{"formula": "Rb₃Ta(O₂)₄ (rubidium tetraperoxotantalate)", "sg": "I-42m, tetragonal", "case": "(110) slab, outermost layer half a layer of Rb, subsurface O", "xc": "r2SCAN", "shift of the outer Rb atoms toward the vacuum, relative to the slab midplane [angstrom]": -0.24}
{"formula": "bcc gold", "case": "(211) slab, outermost layer half a layer of Au, subsurface Au", "measured": "Au (fcc, Fm-3m): mean surface energy 1.4 J/m²", "xc": "r2SCAN", "surface energy [J/m2]": 0.9}